{"formula": "alpha-alumina", "sg": "R-3c", "case": "C_O-Ga_Al associate, charge +3, spin 1/2, about C1 symmetry, nucleus: Al with 5 O at 1.76 to 2.08 Å and 1 C at 2.16 Å, 2.16 Å from the atom with the most spin", "xc": "DFT-HSE06", "remark": "the isotropic part lacks core polarization", "principal ²⁷Al hyperfine value (smallest in size) [MHz]": 24.2, "principal ²⁷Al hyperfine value (middle in size) [MHz]": 24.8, "principal ²⁷Al hyperfine value (largest in size) [MHz]": 40.0}
{"formula": "wurtzite aluminum nitride", "case": "B_Al-Mg_Al associate, charge 0, spin 1/2, about Cs symmetry, nucleus: Al with 4 N at 1.87 to 1.90 Å, 1.9 Å from the atom with the most spin", "xc": "DFT-HSE06", "remark": "the isotropic part lacks core polarization", "principal ²⁷Al hyperfine value (smallest in size) [MHz]": -22.4, "principal ²⁷Al hyperfine value (middle in size) [MHz]": -26.3, "principal ²⁷Al hyperfine value (largest in size) [MHz]": -27.0}